Crystal, System, Functional, Remark, Result
amorphous In-Ga-Zn-O (In:Ga:Zn = 2:1:2), "O atom (bonded to 3 In and 1 Zn; 3.18 Å from the defect) at an O vacancy holding one H (charge +1; as H on metal; the missing O was bonded to 1 In and 3 Zn; nearest metals Zn at 1.9 Å, Zn at 2.3 Å, Zn at 2.5 Å, In at 2.8 Å and Zn at 3.8 Å)", LAK on r2SCAN geometries, such values missed their lab check; a learned potential made the glass, quadrupole coupling C_Q of ¹⁷O 1.96 MHz
Ga₂O₃ in the amorphous state, "O atom (bonded to 3 Ga; 3.89 Å from the defect) at interstitial H (charge -1; as H on metal; nearest metals Ga at 1.7 Å, Ga at 1.9 Å, Ga at 2.8 Å, Ga at 3.2 Å and Ga at 3.3 Å)", LAK on r2SCAN geometries, such values missed their lab check; a learned potential made the glass; usually not the lowest form at this charge, quadrupole coupling C_Q of ¹⁷O 4.01 MHz
amorphous In-Ga-Zn-O (In:Ga:Zn = 2:1:3), "O atom (bonded to 3 In; 3.69 Å from the defect) at interstitial H (charge +1; as a hydroxyl; nearest metals Zn at 2.4 Å, Zn at 2.5 Å, Zn at 2.6 Å, Ga at 2.9 Å and Zn at 3.2 Å)", r2SCAN, such values missed their lab check; a learned potential made the glass; includes a lasting rearrangement of the glass, quadrupole coupling C_Q of ¹⁷O 3.92 MHz; field-gradient asymmetry η 0.34
amorphous In-Ga-Zn-O (In:Ga:Zn = 1:1:4), "O atom (bonded to 4 Zn; 2.90 Å from the defect) at interstitial H (charge -1; as H on metal; nearest metals Zn at 1.6 Å, Zn at 1.7 Å, In at 2.9 Å, In at 2.9 Å and Zn at 3.0 Å)", HSE06 on r2SCAN geometries, such values missed their lab check; a learned potential made the glass; usually not the lowest form at this charge, quadrupole coupling C_Q of ¹⁷O 2.09 MHz
amorphous In-Ga-Zn-O (In:Ga:Zn = 1:3:6), "O atom (bonded to 2 Ga and 1 Zn at 1.85 to 2.02 Å) (the lower in coupling of 2 such), defect-free, quenched sample 5", r2SCAN with semicore states, "such values missed their lab check; a learned potential made the glass; the sign means little, as η is near 1", quadrupole coupling C_Q of ¹⁷O 3.22 MHz
In₂O₃ in the amorphous state, "O atom (bonded to 3 In; 2.67 Å from the defect) at an O vacancy (charge 0; the missing O was bonded to 3 In; nearest metals In at 1.9 Å, In at 2.0 Å, In at 2.3 Å, In at 2.5 Å and In at 3.4 Å)", r2SCAN, such values missed their lab check; a learned potential made the glass; it may ionize in a larger cell; includes a lasting rearrangement of the glass, quadrupole coupling C_Q of ¹⁷O 5.81 MHz; field-gradient asymmetry η 0.31
amorphous InGaZnO4 of low density (5.53 g/cm³), "O atom (bonded to 1 In and 3 Zn; 2.79 Å from the defect) at an O vacancy with one H 4.3 Å away (charge +1; as H on metal; the missing O was bonded to 3 Ga and 1 Zn; the metals nearest to the vacant site are Ga at 2.1 Å, Zn at 2.2 Å, Ga at 2.4 Å, Ga at 2.5 Å and Ga at 3.1 Å)", LAK on r2SCAN geometries, such values missed their lab check; a learned potential made the glass; the structure isn't a minimum in HSE06, quadrupole coupling C_Q of ¹⁷O -1.92 MHz
amorphous In-Ga oxide (In:Ga = 3:1), "O atom (bonded to 2 In and 1 Ga; 3.64 Å from the defect) at an O vacancy holding two H (charge 0; as two H on metals; the missing O was bonded to 2 In and 2 Ga; nearest metals Ga at 1.8 Å, In at 2.3 Å, Ga at 2.5 Å, In at 2.6 Å and Ga at 3.5 Å)", r2SCAN, such values missed their lab check; a learned potential made the glass, quadrupole coupling C_Q of ¹⁷O 5.34 MHz; field-gradient asymmetry η 0.19
amorphous In-Ga-Zn oxide (In:Ga:Zn = 1:4:1), "O atom (bonded to 1 In and 2 Ga; 3.96 Å from the defect) at interstitial H (charge -1; as a hydroxyl; nearest metals Ga at 2.5 Å, Zn at 2.7 Å, In at 2.7 Å, Ga at 3.0 Å and In at 3.0 Å)", r2SCAN, "such values missed their lab check; a learned potential made the glass; it may ionize in a larger cell; metals trap two of the electrons, and in HSE06 such forms are almost never as stable as charge +1; includes a lasting rearrangement of the glass", quadrupole coupling C_Q of ¹⁷O 2.91 MHz; field-gradient asymmetry η 0.12
amorphous In-Ga oxide (In:Ga = 2:1), "O atom (neighbours Ga at 1.80 Å (which has 4 O), Ga at 1.85 Å (4 O), In at 2.24 Å (6 O); 1.92 Å from the defect) at an O vacancy (charge +2; the missing O was bonded to 3 Ga; nearest metals Ga at 2.2 Å, Ga at 2.5 Å, Ga at 2.6 Å, Ga at 2.8 Å and Ga at 3.1 Å)", HSE06 on r2SCAN geometries, such values missed their lab check; a learned potential made the glass; the structure isn't a minimum in HSE06, quadrupole coupling C_Q of ¹⁷O -6.34 MHz; field-gradient asymmetry η 0.88
amorphous In-Ga oxide (In:Ga = 1:1), "O atom (bonded to 2 In and 1 Ga at 1.83 to 2.16 Å), defect-free, quenched sample 8", LAK on r2SCAN geometries, such values missed their lab check; a learned potential made the glass, quadrupole coupling C_Q of ¹⁷O 4.21 MHz
amorphous In-Ga-Zn-O (In:Ga:Zn = 10:1:1), "O atom (bonded to 4 In at 2.12 to 2.23 Å), defect-free, quenched sample 5", r2SCAN with semicore states, "such values missed their lab check; a learned potential made the glass; the sign means little, as η is near 1", quadrupole coupling C_Q of ¹⁷O -1.90 MHz
amorphous In-Ga-Zn-O (In:Ga:Zn = 2:3:1), "O atom (bonded to 1 In, 1 Ga and 1 Zn; 2.58 Å from the defect) at an O vacancy holding one H (charge -1; as H on metal; the missing O was bonded to 1 In, 2 Ga and 1 Zn; nearest metals Zn at 1.6 Å, Ga at 2.0 Å, Ga at 2.1 Å, In at 2.5 Å and Ga at 2.9 Å)", HSE06 on r2SCAN geometries, "such values missed their lab check; a learned potential made the glass; it may ionize in a larger cell; metals trap two of the electrons, and in HSE06 such forms are almost never as stable as charge +1", quadrupole coupling C_Q of ¹⁷O 5.84 MHz
amorphous Ga-Zn oxide (Ga:Zn = 5:1), "O atom (bonded to 2 Ga and 1 Zn; 3.75 Å from the defect) at an O vacancy holding one H (charge -1; as H on metal; the missing O was bonded to 3 Ga; nearest metals Ga at 1.6 Å, Ga at 1.7 Å, Ga at 2.1 Å, Ga at 3.2 Å and Ga at 3.6 Å)", HSE06 on r2SCAN geometries, such values missed their lab check; a learned potential made the glass; metals trap two of the electrons, quadrupole coupling C_Q of ¹⁷O 4.71 MHz
amorphous oxide of In and Ga in the atomic ratio 1:5, "O atom (bonded to 1 In and 2 Ga; 2.60 Å from the defect) at interstitial H (charge -1; as H on metal; nearest metals In at 1.8 Å, In at 2.0 Å, Ga at 2.8 Å, Ga at 2.8 Å and In at 3.2 Å)", LAK on r2SCAN geometries, such values missed their lab check; a learned potential made the glass; usually not the lowest form at this charge; includes a lasting rearrangement of the glass, quadrupole coupling C_Q of ¹⁷O 4.48 MHz
amorphous oxide of Ga and Zn in the atomic ratio 1:5, "O atom (bonded to 4 Zn; 2.85 Å from the defect) at an O vacancy holding one H (charge -1; as H on metal; the missing O was bonded to 1 Ga and 2 Zn; nearest metals Ga at 1.5 Å, Zn at 1.5 Å, Zn at 1.9 Å, Zn at 3.1 Å and Zn at 3.2 Å)", HSE06 on r2SCAN geometries, "such values missed their lab check; a learned potential made the glass; it may ionize in a larger cell; metals trap two of the electrons, and in HSE06 such forms are almost never as stable as charge +1", quadrupole coupling C_Q of ¹⁷O 5.01 MHz